First-principles data

crystal; space group; functional; shortest bond length from Bi to its first coordination sphere [Å]; d_max from Bi to its first coordination shell [Å]
Bi2Sb2Se3Te3; Cm; PBE+D3(BJ); 2.904; 3.197